amorphous InGaZnO4 of low density (4.75 g/cm³), Ga atom (bonded to 4 O at 1.79 to 1.89 Å), defect-free, quenched sample 6
functional: LAK on r²SCAN geometries
remark: such values missed their lab check; a learned potential made the glass
quadrupole coupling C_Q of ⁷¹Ga: -25.2 MHz